## monoclinic CoPdNi₂Si₈ (Cm), biaxially strained by +1.6% in the (001) plane
DFT (r2SCAN) results
maximum distance from Pd to its first-shell neighbors: 2.506 Å
ε⊥ (normal to the (001) plane): -1.680 %

## monoclinic CoPdGe₂ (P2₁), biaxially strained by -3% in the (001) plane
DFT-PBEsol results
maximum distance from Pd to its first-shell neighbors: 3.054 Å
ε⊥ (normal to the (001) plane): 6.274 %

## PtPdGeSi (Pm), +3% biaxial strain in the (010) plane
DFT-PBEsol results
maximum distance from Pd to its first-shell neighbors: 3.151 Å
ε⊥ (normal to the (010) plane): -4.431 %

## orthorhombic PdPt₃Si₄ (Amm2)
DFT-PBEsol results
maximum distance from Pd to its first-shell neighbors: 2.542 Å

## monoclinic PdNiGe₂ (P2₁/m), -0.75% uniaxial deformation along [010]
DFT-PBEsol results
maximum distance from Pd to its first-shell neighbors: 2.904 Å
average Poisson strain: 0.297 %

## orthorhombic PdNiSi₂ (Pmn2₁)
DFT (LDA) results
maximum distance from Pd to its first-shell neighbors: 2.784 Å

## orthorhombic CoPd₂Ni₃ (Amm2), biaxially strained by -1.2% in the (001) plane
DFT-PBE results
maximum distance from Pd to its first-shell neighbors: 2.677 Å
ε⊥ (normal to the (001) plane): 1.622 %

## orthorhombic PdAuSn₈ (C222), biaxially strained by -2.25% in the (001) plane
DFT (r2SCAN) results
maximum distance from Pd to its first-shell neighbors: 2.804 Å
ε⊥ (normal to the (001) plane): 1.591 %

## monoclinic Ti₂PtPdSi₄ (Pm), at a pressure of 2.5 GPa
DFT (r2SCAN) results
maximum distance from Pd to its first-shell neighbors: 2.749 Å
(V − V0)/V0: -1.640 %

## PdPt2Te3 (Cmc21), +2% biaxial strain in the (001) plane
DFT-PBE results
maximum distance from Pd to its first-shell neighbors: 2.945 Å
ε⊥ (normal to the (001) plane): -1.683 %

## CoPdSi2 (P21), -0.5% biaxial strain in the (001) plane
DFT-PBE results
maximum distance from Pd to its first-shell neighbors: 2.886 Å
ε⊥ (normal to the (001) plane): 0.688 %

## orthorhombic Ag₂PdO₂ (Immm), biaxially strained by +2.4% in the (001) plane
DFT-PBE results
maximum distance from Pd to its first-shell neighbors: 2.070 Å
ε⊥ (normal to the (001) plane): -2.996 %

## monoclinic Co₃PdTe₄ (P2/m), biaxially strained by -2.4% in the (100) plane
DFT-PBE results
remark: doubtful
maximum distance from Pd to its first-shell neighbors: 2.776 Å
ε⊥ (normal to the (100) plane): 2.510 %

## monoclinic PtPd₂NiGe₄ (Pm), biaxially strained by +0.5% in the (001) plane
DFT-PBE results
maximum distance from Pd to its first-shell neighbors: 2.990 Å
ε⊥ (normal to the (001) plane): -0.567 %

## PtPdAuIn (Pmm2), +1% biaxial strain in the (001) plane
DFT-PBE results
maximum distance from Pd to its first-shell neighbors: 3.063 Å
ε⊥ (normal to the (001) plane): -1.038 %

## orthorhombic PdSeS (Pca2₁), biaxially strained by -0.75% in the (001) plane
rVV10 results
maximum distance from Pd to its first-shell neighbors: 2.503 Å
ε⊥ (normal to the (001) plane): 0.310 %

## orthorhombic PtPdSi (Amm2)
DFT-PBEsol results
maximum distance from Pd to its first-shell neighbors: 2.850 Å

## orthorhombic Lu₄PdGe₈ (Pmm2), at a pressure of 2.5 GPa
DFT-PBEsol results
maximum distance from Pd to its first-shell neighbors: 2.504 Å
(V − V0)/V0: -2.624 %

## orthorhombic Ti₂TaPd₃Ge₃ (Amm2), biaxially strained by +1.5% in the (100) plane
DFT (r2SCAN) results
maximum distance from Pd to its first-shell neighbors: 3.075 Å
ε⊥ (normal to the (100) plane): -1.700 %

## monoclinic VPd₃Ni₂SiGe₂ (Pm), biaxially strained by -2.4% in the (001) plane
DFT-PBEsol results
maximum distance from Pd to its first-shell neighbors: 3.247 Å
ε⊥ (normal to the (001) plane): 3.470 %

## monoclinic Pt₂Pd₂GeSi (Cm), -2.4% uniaxial deformation along [010]
DFT (r2SCAN) results
maximum distance from Pd to its first-shell neighbors: 3.201 Å
average Poisson strain: 1.047 %

## orthorhombic Pd₄GeSi (Pmmn), at a pressure of 2 GPa
DFT (r2SCAN) results
maximum distance from Pd to its first-shell neighbors: 2.889 Å
(V − V0)/V0: -1.192 %

## orthorhombic Fe₇Pd (Cmmm), +1% uniaxial deformation along [100]
DFT-PBE results
maximum distance from Pd to its first-shell neighbors: 3.014 Å
average Poisson strain: -0.390 %

## orthorhombic PdSn, biaxially strained by +1% in the (100) plane
DFT (r2SCAN) results
maximum distance from Pd to its first-shell neighbors: 3.211 Å
ε⊥ (normal to the (100) plane): -1.244 %

## orthorhombic Pd₂GeSi (Pmc2₁), +2% uniaxial deformation along [001]
DFT-PBEsol results
maximum distance from Pd to its first-shell neighbors: 2.972 Å
average Poisson strain: -0.810 %

## Pd3Zn3Al2 (Pmm2)
DFT-PBE results
maximum distance from Pd to its first-shell neighbors: 2.873 Å

## orthorhombic PdZnAl₆ (Pmmm)
DFT-PBEsol results
maximum distance from Pd to its first-shell neighbors: 2.860 Å

## orthorhombic PdPb₄ (Ccce), +0.5% uniaxial deformation along [010]
DFT-PBEsol results
maximum distance from Pd to its first-shell neighbors: 2.904 Å
average Poisson strain: -0.178 %

## monoclinic PdAg₃Cu₂Sn₂ (Pm), biaxially strained by -0.5% in the (100) plane
DFT-PBEsol results
maximum distance from Pd to its first-shell neighbors: 3.010 Å
ε⊥ (normal to the (100) plane): 0.621 %

## monoclinic PdNiGeSi (Pm), -3% uniaxial deformation along [100]
DFT (r2SCAN) results
maximum distance from Pd to its first-shell neighbors: 3.003 Å
average Poisson strain: 1.170 %

## monoclinic Pt₃PdGeSi₃ (Pm), biaxially strained by -0.5% in the (010) plane
DFT (r2SCAN) results
maximum distance from Pd to its first-shell neighbors: 2.990 Å
ε⊥ (normal to the (010) plane): 0.546 %

## polarite (BiPd), biaxially strained by +1% in the (001) plane
DFT-PBE results
maximum distance from Pd to its first-shell neighbors: 3.296 Å
ε⊥ (normal to the (001) plane): -1.152 %